DFT results

Cd5S4Se [Cm] was studied in AM05 (remark: doubtful: it includes the strain energy of another functional's geometry), where its formation enthalpy equals -0.61 eV/atom.
rhombohedral GaIn6PAs6 [No. 160] was studied in PBEsol, where its mean atomic volume equals 27.1 Å3/atom.
Within PBE, Co7Mo6 μ phase ((0001) plane strained biaxially by +1.6%) is found to have a magnetic moment per atom of 0.15 Bohr magnetons per atom.
Within r2SCAN+rVV10, Na4Co4PAs3 [Pmm2] (remark: doubtful: it includes the strain energy of another functional's geometry) is found to have a formation enthalpy of -0.35 eV/atom.
Within MACE-MPA-0 (machine-learned potential), orthorhombic MnCs2Te2 [No. 72] (-4.5% [010] uniaxial strain) is found to have an E_strained − E_unstrained of 6.266 meV/atom and a uniaxial stress (tension positive) of -1.090 GPa.
tetragonal lead ferrotantalate [No. 123] was studied in SevenNet-0 (machine-learned potential) (remark: not the ground state), where its mean atomic volume equals 13.2 Å3/atom.
Al6N5P [Cm] was studied in PBE, where its formation enthalpy equals -1.09 eV/atom.
BaSrHf2O6 [P4/mmm] (-1.5% biaxial strain in the (110) plane) was studied in PBEsol, where its ε⊥ (normal to the (110) plane) equals 1.028 %.